DFT results

- a-InGaZnO4 obtained at a quenching rate of 270 K ps⁻¹, O atom (bonded to 2 In and 1 Ga; 2.60 Å from the defect) at interstitial H (charge +1; as a hydroxyl; nearest metals Ga at 2.5 Å, In at 2.7 Å, Zn at 3.0 Å, In at 3.2 Å and Ga at 3.6 Å): HSE06 on r²SCAN geometries (remark: such values missed their lab check; a learned potential made the glass) ¹⁷O quadrupole coupling C_Q (eQV_zz/h) 5.46 MHz